formula  method  energy of the transition state relative to the gas-phase reactant [eV]
the reaction SiCl3CH3* → SiCl2CH3* + Cl* on Si-terminated HfSi(210) (axes b < c < a)  RPBE//rev-vdW-DF2  0.58